At the PET-OMAD-S (machine-learned potential) level, Y3Ta6ON11 (#38) (close dopant pair) shows an interaction energy of the pair (negative for attraction) of 0.105 eV.

According to r2SCAN+SOC, Hf substituting for Y in MgY2Rh4P3 (C222) (1 in 6) has a density of states within about 0.4 eV of the Fermi level of 0.419 states/eV per atom.

According to DFT-PBEsol, a (11-20)-oriented surface of BaVRuO6 (#149) (film thickness 7.7 Å) (remark: not the ground state) has a largest spin moment on one atom of 1.121 μB.

At the MACE-MPA-0 (machine-learned potential) level, a germanium atom occupying a phosphorus lattice site (Ge(P)) in Rb4CdP2 (#166) (substitution level 1/8) shows a substitution energy of 1.08 eV.